DFT results

formula  case  theory  remark  most stable defect charge state with the Fermi energy at the amorphous InGa₃Zn₂O₈ valence-band edge [e]  defect charge state with the Fermi level at the conduction band edge of amorphous InGa₃Zn₂O₈ [e]
oxygen vacancy near the a-HfO₂/a-InGa₃Zn₂O₈ interface  2.5 Å from interface 1 in a-InGa₃Zn₂O₈, coordinated by 2 Ga and 1 In  HSE  one site in one model; shallow levels aren't counted; includes a wider rearrangement of the stack; a lower structure may be missing  2  0.00
oxygen vacancy near the a-Al₂O₃/a-InGa₃Zn₂O₈ interface  2.8 Å from interface 2 in a-InGa₃Zn₂O₈, coordinated by 3 Ga and 1 Zn  TASK  one site in one model; shallow levels aren't counted; a lower structure may be missing  2  0.00